Simulation summary

According to DFT (r2SCAN), copper replacing tantalum in tantalum arsenide (TaAs) [I4_1md] (1-in-18 replacement) has a theoretical energy gap between occupied and unoccupied states of 0.000 eV.
At the DFT (r2SCAN) level, platinum replacing copper (site 1 of 2) in kesterite CZTSe (1-in-10 replacement) shows a theoretical energy gap between occupied and unoccupied states of 0.000 eV.
According to DFT-PBEsol, manganese replacing tin in Cu2HgSnTe4 [I-42m] (1-in-4 replacement) (remark: doubtful: the moment doesn't fit the electron count, so bands are partly filled on this k-mesh) has a theoretical energy gap between occupied and unoccupied states of 0.000 eV.
At the DFT-PBEsol level, a neutral Al vacancy (site 3 of 3) in In4Al3P5Sb2 [Cm] (42-atom cell) shows a theoretical energy gap between occupied and unoccupied states of 0.000 eV.
According to CAM-B3LYP, germanium replacing bismuth (site 2 of 2) in Ca2Bi2O7 [Imma] (1-in-8 replacement) has a theoretical energy gap between occupied and unoccupied states of 3.251 eV, a total magnetic moment per cell of 1 μB and a largest single-site spin moment (m_max) of 0.245 μB.
At the BLYP+D3 level, germanium replacing nitrogen (next to 1 Al and 3 Ga) in Ga5AlN4P2 [P3] (1-in-12 replacement) shows a theoretical energy gap between occupied and unoccupied states of 0.000 eV.
At the HSE12s level, rhodium replacing cobalt in Mg2Co3CuO8 [R3m] (1-in-6 replacement) shows a theoretical energy gap between occupied and unoccupied states of 1.055 eV, a total magnetic moment per cell of 4 μB and a largest single-site spin moment (m_max) of 0.871 μB.
At the hybrid DFT (HSE06) level, Na2AgTlF6 [R3] shows a theoretical energy gap between occupied and unoccupied states of 3.054 eV.
At the hybrid DFT (HSE06) level, Te substituting for Sb in InGaAsSb [P2221] (1 in 8) shows a theoretical energy gap between occupied and unoccupied states of 0.000 eV.
According to hybrid DFT (HSE06), In4As3Sb [P-4m2] has a theoretical energy gap between occupied and unoccupied states of 0.166 eV.
According to DFT (r2SCAN), a neutral selenium vacancy (site 1 of 3) in a sheet of V2Se3 (30-site supercell) has a theoretical energy gap between occupied and unoccupied states of 0.101 eV.
At the DFT-PBEsol level, a neutral P vacancy (next to 4 Nb and 2 Ta) in TaNbAsP [Pc] (32-atom cell) shows a theoretical energy gap between occupied and unoccupied states of 0.000 eV.
According to DFT-PBEsol, ruthenium replacing bismuth in bismuth oxyselenide (Bi2O2Se) [I4/mmm] (6.25% Ru doping) has a theoretical energy gap between occupied and unoccupied states of 0.000 eV.
At the HSE12s level, La2FeSnO6 [R-3] (remark: not the ground state) shows a theoretical energy gap between occupied and unoccupied states of 3.426 eV and a largest single-site spin moment (m_max) of 3.644 μB.
At the hybrid DFT (HSE06) level, germanium replacing arsenic in LiSnAs [R-3m] (12.5% Ge doping) shows a theoretical energy gap between occupied and unoccupied states of 0.000 eV.
According to PBEsol0, bismuth replacing germanium in chalcopyrite cadmium germanium phosphide [I-42d] (1-in-10 replacement) has a theoretical energy gap between occupied and unoccupied states of 0.999 eV, a total magnetic moment per cell of 1 μB and a largest single-site spin moment (m_max) of 0.127 μB.
At the DFT-PBEsol level, a neutral O vacancy (next to 1 Sn and 3 Zn) in CdZn3Sn2O8 [R-3m] (28-atom cell) shows a theoretical energy gap between occupied and unoccupied states of 0.241 eV.
At the DFT (r2SCAN) level, a neutral Nb vacancy (site 2 of 6) in Nb3S5 [P1] (32-atom cell) shows a theoretical energy gap between occupied and unoccupied states of 0.000 eV.
At the DFT-PBEsol level, Cd5Hg3S4Se4 [R3m] (remark: doubtful: it relaxed to a cell whose proportions differ from the given one's by over 8%) shows a theoretical energy gap between occupied and unoccupied states of 0.000 eV.
According to hybrid DFT (HSE06), CdZn3S3Te [P3m1] has a theoretical energy gap between occupied and unoccupied states of 0.051 eV.
According to rVV10, TiSn2S2Se4 [P-3m1] has a theoretical energy gap between occupied and unoccupied states of 0.000 eV.
According to hybrid DFT (HSE06), Pt substituting for Cd in stannite Cu2CdSnS4 [I-42m] (1 in 4) (remark: doubtful: the run may have ended in a false, metastable or unconverged electronic or spin state) has a theoretical energy gap between occupied and unoccupied states of 0.000 eV.
According to DFT (LDA), neutral antisite antimony on the aluminum sublattice (next to 4 As) in GaAlAsSb [P-4m2] (32-site supercell) has a theoretical energy gap between occupied and unoccupied states of 0.000 eV.
At the DFT (LDA) level, a neutral nitrogen vacancy (next to 3 Hf and 2 Zr) in Hf2ZrN4 [Cmcm] (42-site supercell) shows a theoretical energy gap between occupied and unoccupied states of 0.000 eV.